Computed values

Task: estimate the r2SCAN+rVV10 result for WF6 on mixed F/NH-terminated β-Si3N4(0001), 6.0 F and 6.0 NH per nm² (coverage 0.67 × 10¹⁴ cm⁻², molecular state).
Answer: surface deformation energy 0.00 eV, ΔE_def of the adsorbate 0.01 eV, interaction term of the adsorption energy, with adsorbate and surface in their deformed geometries -0.39 eV and non-local van der Waals contribution to the adsorption energy -0.25 eV

Task: estimate the r2SCAN+rVV10 result for acetic acid adsorbed on bare monoclinic HfO2(-111) (coverage 0.76 × 10¹⁴ cm⁻², molecular state) (remark: at best metastable, as a reacted form is lower in r2SCAN+rVV10).
Answer: surface deformation energy 1.62 eV, ΔE_def of the adsorbate 2.70 eV, interaction term of the adsorption energy, with adsorbate and surface in their deformed geometries -6.05 eV and non-local van der Waals contribution to the adsorption energy -0.38 eV

Task: estimate the r2SCAN+rVV10 result for HfCl4 adsorbed on Si(100)-(2×1), with one Br on each dimer atom (coverage 0.85 per nm², intact).
Answer: surface deformation energy 0.00 eV, ΔE_def of the adsorbate 0.01 eV, interaction term of the adsorption energy, with adsorbate and surface in their deformed geometries -0.38 eV, non-local van der Waals contribution to the adsorption energy -0.27 eV, zero-point energy change upon adsorption (ΔZPE) 0.01 eV and highest harmonic wavenumber of the adsorbate 397 cm-1

Q: What does r2SCAN+rVV10 give for SiHCl3 adsorbed on Ge(100)-(2×1), with one Cl on each dimer atom (coverage 0.78 per nm², intact)?
A: The surface deformation energy is 0.00 eV, the ΔE_def of the adsorbate is 0.00 eV, the interaction term of the adsorption energy, with adsorbate and surface in their deformed geometries is -0.27 eV, the non-local van der Waals contribution to the adsorption energy is -0.20 eV, the zero-point energy change upon adsorption (ΔZPE) is 0.01 eV and the highest harmonic wavenumber of the adsorbate is 2327 cm-1.

Q: What does r2SCAN+rVV10 give for SiH4 adsorbed on a free monolayer of MoSe2 (coverage 0.66 per nm², intact)?
A: The surface deformation energy is 0.00 eV, the ΔE_def of the adsorbate is 0.00 eV, the interaction term of the adsorption energy, with adsorbate and surface in their deformed geometries is -0.18 eV, the non-local van der Waals contribution to the adsorption energy is -0.13 eV, the zero-point energy change upon adsorption (ΔZPE) is 0.02 eV and the highest harmonic wavenumber of the adsorbate is 2231 cm-1.

Q: What does r2SCAN+rVV10 give for Ga(tBu)3 adsorbed on α-cristobalite SiO2(101) with 4.9 single silanols per nm² (coverage 0.61 per nm², intact)?
A: The surface deformation energy is 0.13 eV, the ΔE_def of the adsorbate is 0.11 eV, the interaction term of the adsorption energy, with adsorbate and surface in their deformed geometries is -1.41 eV and the non-local van der Waals contribution to the adsorption energy is -0.61 eV.

Task: estimate the r2SCAN+rVV10 result for SiCl4 adsorbed on the clean In0.5Ga0.5As(110) surface (coverage 0.69 × 10¹⁴ cm⁻², molecular state) (remark: the alloy is an ordered stand-in; at best metastable, as a reacted form is lower in r2SCAN+rVV10).
Answer: surface deformation energy 0.01 eV, ΔE_def of the adsorbate 0.01 eV, interaction term of the adsorption energy, with adsorbate and surface in their deformed geometries -0.52 eV, non-local van der Waals contribution to the adsorption energy -0.32 eV, zero-point energy change upon adsorption (ΔZPE) 0.01 eV and highest harmonic wavenumber of the adsorbate 622 cm-1

Task: estimate the r2SCAN+rVV10 result for Zr(NEt2)4 adsorbed on bare Cu(111) (coverage 0.67 × 10¹⁴ cm⁻², molecular state).
Answer: surface deformation energy 0.01 eV, ΔE_def of the adsorbate 0.36 eV, interaction term of the adsorption energy, with adsorbate and surface in their deformed geometries -2.09 eV and non-local van der Waals contribution to the adsorption energy -1.26 eV

Q: What does r2SCAN+rVV10 give for NH3(ads) on TiN(111) with NH termination, one NH on every next nitrogen lattice site (coverage 1.08 × 10¹⁴ cm⁻², molecular state) (remark: an idealized termination)?
A: The surface deformation energy is 0.03 eV, the ΔE_def of the adsorbate is 0.00 eV, the interaction term of the adsorption energy, with adsorbate and surface in their deformed geometries is -0.26 eV, the non-local van der Waals contribution to the adsorption energy is -0.11 eV, the zero-point energy change upon adsorption (ΔZPE) is 0.05 eV and the highest harmonic wavenumber of the adsorbate is 3581 cm-1.

Q: What does r2SCAN+rVV10 give for W(NtBu)2(NMe2)2 adsorbed on Mo(110), with half a layer of O in threefold hollows (2×1) (coverage 0.55 × 10¹⁴ cm⁻², molecular state)?
A: The surface deformation energy is 0.51 eV, the ΔE_def of the adsorbate is 1.88 eV, the interaction term of the adsorption energy, with adsorbate and surface in their deformed geometries is -4.84 eV and the non-local van der Waals contribution to the adsorption energy is -1.39 eV.

Q: What does r2SCAN+rVV10 give for Si2Cl6 on fluorinated α-Al2O3(0001) with 15.3 bridging F/nm² (coverage 0.73 × 10¹⁴ cm⁻², molecular state)?
A: The surface deformation energy is 0.00 eV, the ΔE_def of the adsorbate is 0.07 eV, the interaction term of the adsorption energy, with adsorbate and surface in their deformed geometries is -0.48 eV and the non-local van der Waals contribution to the adsorption energy is -0.39 eV.

Task: estimate the r2SCAN+rVV10 result for atomic O adsorbed on fluorinated rutile TiO2(110), with 5.2 terminal F and 5.2 bridging F per nm² (adsorbate loading of 0.87 per nm²) (remark: the surface is metastable, as it has a lower form).
Answer: surface deformation energy 1.45 eV, interaction term of the adsorption energy, with adsorbate and surface in their deformed geometries -2.80 eV, non-local van der Waals contribution to the adsorption energy -0.15 eV, zero-point energy change upon adsorption (ΔZPE) 0.10 eV and highest harmonic wavenumber of the adsorbate 959 cm-1

Q: What does r2SCAN+rVV10 give for Me2AlCl on bare NiAl(110) (coverage 1.08 × 10¹⁴ cm⁻², molecular state)?
A: The surface deformation energy is 0.10 eV, the ΔE_def of the adsorbate is 1.16 eV, the interaction term of the adsorption energy, with adsorbate and surface in their deformed geometries is -2.51 eV and the non-local van der Waals contribution to the adsorption energy is -0.40 eV.

Q: What does r2SCAN+rVV10 give for TiF4 on unpassivated, bare W(110) (coverage 0.88 × 10¹⁴ cm⁻², molecular state)?
A: The surface deformation energy is 0.38 eV, the ΔE_def of the adsorbate is 3.58 eV, the interaction term of the adsorption energy, with adsorbate and surface in their deformed geometries is -6.27 eV, the non-local van der Waals contribution to the adsorption energy is -0.43 eV, the zero-point energy change upon adsorption (ΔZPE) is 0.02 eV and the highest harmonic wavenumber of the adsorbate is 721 cm-1.

Task: estimate the r2SCAN+rVV10 result for SiMe2Cl2 adsorbed on bare CoSi2(111), ending in a Si-Co-Si trilayer (coverage 0.91 × 10¹⁴ cm⁻², molecular state) (remark: at best metastable, as a reacted form is lower in r2SCAN+rVV10).
Answer: surface deformation energy 0.00 eV, ΔE_def of the adsorbate 0.00 eV, interaction term of the adsorption energy, with adsorbate and surface in their deformed geometries -0.42 eV and non-local van der Waals contribution to the adsorption energy -0.32 eV

Q: What does r2SCAN+rVV10 give for SiF4 adsorbed on bare Ru(0001) (coverage 0.99 per nm², intact)?
A: The surface deformation energy is 0.00 eV, the ΔE_def of the adsorbate is 0.00 eV, the interaction term of the adsorption energy, with adsorbate and surface in their deformed geometries is -0.35 eV, the non-local van der Waals contribution to the adsorption energy is -0.25 eV, the zero-point energy change upon adsorption (ΔZPE) is 0.00 eV and the highest harmonic wavenumber of the adsorbate is 1018 cm-1.

Q: What does r2SCAN+rVV10 give for MeSO3H adsorbed on hydroxylated monoclinic ZrO2(-111), with 4.5 bridging OH per nm² (coverage 0.75 × 10¹⁴ cm⁻², molecular state) (remark: at best metastable, as a reacted form is lower in r2SCAN+rVV10; a bond of the surface opens)?
A: The surface deformation energy is 0.51 eV, the ΔE_def of the adsorbate is 0.48 eV, the interaction term of the adsorption energy, with adsorbate and surface in their deformed geometries is -2.29 eV and the non-local van der Waals contribution to the adsorption energy is -0.27 eV.

Q: What does r2SCAN+rVV10 give for RuCp2 adsorbed on 4H-SiC(0001), with one OH on each top Si atom (coverage 1.02 × 10¹⁴ cm⁻², molecular state) (remark: an idealized termination)?
A: The surface deformation energy is 0.02 eV, the ΔE_def of the adsorbate is 0.00 eV, the interaction term of the adsorption energy, with adsorbate and surface in their deformed geometries is -0.56 eV and the non-local van der Waals contribution to the adsorption energy is -0.40 eV.

Task: estimate the r2SCAN+rVV10 result for AlCl3 adsorbed on the clean IrO2(110) surface (coverage 0.83 × 10¹⁴ cm⁻², molecular state) (remark: partly dissociated, with a bond stretched by over 18%; the thin slab distorts).
Answer: surface deformation energy 0.85 eV, ΔE_def of the adsorbate 3.09 eV, interaction term of the adsorption energy, with adsorbate and surface in their deformed geometries -8.21 eV, non-local van der Waals contribution to the adsorption energy -0.54 eV, zero-point energy change upon adsorption (ΔZPE) 0.04 eV and highest harmonic wavenumber of the adsorbate 613 cm-1

Q: What does r2SCAN+rVV10 give for NbCl5/monolayer MoS2, freestanding (coverage 0.72 × 10¹⁴ cm⁻², molecular state)?
A: The surface deformation energy is 0.00 eV, the ΔE_def of the adsorbate is 0.09 eV, the interaction term of the adsorption energy, with adsorbate and surface in their deformed geometries is -0.55 eV, the non-local van der Waals contribution to the adsorption energy is -0.42 eV, the zero-point energy change upon adsorption (ΔZPE) is 0.01 eV and the highest harmonic wavenumber of the adsorbate is 449 cm-1.

Task: estimate the r2SCAN+rVV10 result for H2O/h-BN (freestanding monolayer) (coverage 0.74 × 10¹⁴ cm⁻², molecular state).
Answer: surface deformation energy 0.01 eV, ΔE_def of the adsorbate 0.00 eV, interaction term of the adsorption energy, with adsorbate and surface in their deformed geometries -0.16 eV, non-local van der Waals contribution to the adsorption energy -0.06 eV, zero-point energy change upon adsorption (ΔZPE) 0.04 eV and highest harmonic wavenumber of the adsorbate 3881 cm-1

Task: estimate the r2SCAN+rVV10 result for adsorbed WF6 on hydroxylated hexagonal-phase La2O3(0001) with a hydroxyl density of 10.0 OH nm⁻² (coverage 0.83 × 10¹⁴ cm⁻², molecular state) (remark: partly dissociated, with a bond stretched by over 18%; one of several forms of this termination; the surface is metastable, as it has a lower form; a bond of the surface opens).
Answer: surface deformation energy 5.58 eV, ΔE_def of the adsorbate 5.27 eV, interaction term of the adsorption energy, with adsorbate and surface in their deformed geometries -14.56 eV and non-local van der Waals contribution to the adsorption energy -0.46 eV